Calculated properties

* monoclinic VSn2I6 [No. 12]: PBEsol+SOC largest local magnetic moment (spin contribution) 2.613 Bohr magnetons, maximum absolute local orbital moment 0.037 Bohr magnetons
* tetragonal AgAuZnGeTe4 [No. 82]: DFT (r2SCAN) (remark: without LO-TO splitting) ω_max(Γ) 210 cm⁻¹
* cubic CsRbNaAlH6 [No. 216], (001) in-plane biaxial strain of +1%: DFT (LDA) elastic strain energy 0.537 meV per atom, ⟨σ_∥⟩ (tension positive) 0.594 GPa
* trigonal TiSiC2 [No. 156], -1% strain applied along the [0001] axis: DFT (r2SCAN) cell volume per atom 11.6 Å³ per atom
* trigonal TaNb2SiC4 [No. 156], under an applied pressure of 4.5 GPa: v2-sregTM near-Fermi-level density of states (DOS, window half-width ≈ 0.2 eV) 0.421 states/eV per atom
* tetragonal Zr3Sc3Ru2Pd4 [No. 139], (110) in-plane biaxial strain of +1.6%: hybrid DFT (HSE06) cell volume per atom 18.1 Å³ per atom
* VGa2F4 [I4/mmm]: DFT (PBEsol) net magnetic moment μ 0.29 μB per atom
* monoclinic CuPb2As3 [No. 9]: DFT (PBEsol) near-Fermi-level density of states (DOS, window half-width ≈ 0.4 eV) 0.258 states/eV per atom
* tetragonal Ba2Cd2As2O [No. 139], same cell size and shape as Ba2Mg2As2O: hybrid DFT (HSE06) (remark: doubtful) calculated lowest direct band-gap energy E_dir 0.399 eV
* hexagonal MgScAu2 [No. 194]: DFT (r2SCAN) phonon-induced electrical resistivity parallel to the basal plane at 300 K 22.55 uOhm cm, c-axis resistivity due to electron-phonon scattering at 300 K 29.05 uOhm cm, λ 0.379, electron mean free path at 300 K 5.884 nm
* trigonal VW3CN3 [No. 156]: SevenNet-l3i5 (machine-learned potential) cell volume per atom 10.1 Å³ per atom
* Mg3ZnO4 [P3m1]: WC calculated lowest direct band-gap energy E_dir 2.155 eV
* tetragonal Mg3Cu2In [No. 123], (001) in-plane biaxial strain of -1.5%: DFT (r2SCAN) density 5.023 g/cm³, average distance from each atom to its closest neighbor 2.746 Å, d_min(In–first shell) 3.052 Å
* tetragonal Co4NiAu [No. 123]: LDA (VWN) near-Fermi-level density of states (DOS, window half-width ≈ 0.2 eV) 1.019 states/eV per atom, spin polarisation in the vicinity of the Fermi level -65.49 %, largest local magnetic moment (spin contribution) 1.647 Bohr magnetons
* hexagonal Al2C [No. 194]: optB88-vdW cell volume per atom 13.6 Å³ per atom
* lithium niobate-type TiFeO3: DFT (PBEsol) unit-cell edge length a 5.013 Å, lattice parameter c 13.73 Å, density 5.057 g/cm³, average distance from each atom to its closest neighbor 1.926 Å; vs experimental value: a = 5.124, c = 13.733 Å (LiNbO3-type, natural grains in shocked meteorite, electron diffraction), density 4.9 g/cm³ (wangdaodeite (LiNbO3 type))
* orthorhombic CdBe3S3Se [No. 25], +3% strain along [100], no Poisson relaxation: hybrid DFT (HSE06) (remark: without LO-TO splitting) ω_max(Γ) 602 cm⁻¹
* trigonal BaSrCa2O2S2 [No. 156]: DFT (PBEsol) cell volume per atom 23.9 Å³ per atom
* Ti2Co3NiAl6 [I4mm], at 6 GPa: DFT (r2SCAN) relative volume variation -3.468 %
* Zn4SbPN6 [Cm]: hybrid DFT (HSE06) density 5.893 g/cm³, average distance from each atom to its closest neighbor 1.839 Å, unit-cell edge length a 5.620 Å, unit cell dimension b 9.669 Å, lattice parameter c 5.168 Å, ∠(a, c) of the conventional cell 90.38 degrees
* tetragonal CaTa2O6 [No. 123]: DFT (PBEsol) (remark: without LO-TO splitting) ω_max(Γ) 916 cm⁻¹
* Ti2Pt [I4/mmm]: r2SCAN+rVV10 cell volume per atom 15.8 Å³ per atom
* Cd5S2Se3 [Imm2]: PET-MAD-S 1.6 (machine-learned potential) formation energy from the elements -0.79 eV/atom
* monoclinic ordered Ge0.5Sn0.5Se [No. 12]: DFT (PBEsol) cell volume per atom 24.0 Å³ per atom